Q: What does SevenNet-0+D3(BJ) (machine-learned potential) give for scheelite-type HfSiO4 [I41/a]?
A: The min. optical phonon freq. at Γ (imag. as negative) is 137.2 cm⁻¹.

Task: estimate the PET-MAD-S 1.6 (machine-learned potential) result for tetragonal Sn4PbSe5 [I4/mmm] (-0.8% isotropic strain within the (001) plane).
Answer: V/N 27.5 Å3/atom

Q: What does DFT-PBEsol give for monoclinic Ni2PdPtGe4 [Pm] (+2.25% isotropic strain within the (001) plane)?
A: The longest Pt bond length in the first coordination shell is 2.955 Å and the strain perpendicular to the (001) plane is -2.700 %.

Q: What does DFT-PBE give for rhombohedral ordered Ge0.2Si0.8 [R3m] (uniaxial strain ∥ [0001]: -2%)?
A: The calculated minimum vertical band gap is 0.937 eV.

Task: estimate the MACE-MPA-0 (machine-learned potential) result for monoclinic AlGaLu2O6 [C2/m].
Answer: B0 177 GPa

Task: estimate the SCAN result for Ca3In [Fm-3m] (+2% biaxial strain in the (001) plane).
Answer: DOS near EF (about ±0.2 eV) 0.690 states/eV per atom and average Fermi velocity 4.317 10⁵ m/s

Q: What does vdW-DF give for orthorhombic TaFeSe4 [Cmmm] (remark: not the ground state)?
A: The DOS near EF (about ±0.2 eV) is 0.775 states/eV per atom, the spin polarization near the Fermi level is -26.20 % and the maximum local spin moment is 1.567 μ_B.

Task: estimate the GFN1-xTB (tight binding) result for monoclinic Ga6N5P [Cm] (+2% isotropic strain within the (001) plane).
Answer: E(ε) − E(0) 5.464 meV per atom and average in-plane stress (tensile positive) 2.940 GPa

Q: What does DFT (LDA) give for cubic TlCsF3 [Fm-3m] (+2% biaxial strain parallel to (001), zero out-of-plane strain)?
A: The mean NN distance is 2.435 Å, the shortest Cs nearest-neighbour distance is 3.336 Å and the longest Cs bond length in the first coordination shell is 3.368 Å.

Task: estimate the DFT-PBE result for rhombohedral Al2InSc2N5 [R3m].
Answer: me* 0.47 mₑ

Q: What does DFT-PBE give for hexagonal MoNbS2Se2 [P-6m2] (under 6 GPa)?
A: The total density of states (TDOS) at EF is 0.533 states/eV per atom.

Q: What does DFT-r2SCAN give for TiAl [P4/nmm]?
A: The DOS near EF (about ±0.2 eV) is 0.912 states/eV per atom and the average Fermi velocity is 2.585 10⁵ m/s.